Calculated properties

ωB97M-V/SMD//B3LYP-D4 with no outer waters gives [Cd(C$_2$H$_7$O$_7$P$_2$)(H$_2$O)$_4$]⁺ dissolved in water (octahedral, singlet, ligand bound by 1 alcohol OH and 1 phosphoryl O, protonated at coordinated alcohol O and phosphoryl O ×3; ligand, in any protonation state: 1-hydroxyethane-1,1-diphosphonate) a Wiberg bond order from Cd to the ligand's phosphoryl O of 0.12, a Wiberg bond order from Cd to the ligand's alcohol OH of 0.07, a lowest Wiberg bond order from Cd to water of 0.11 and a highest Wiberg bond order from Cd to water of 0.12.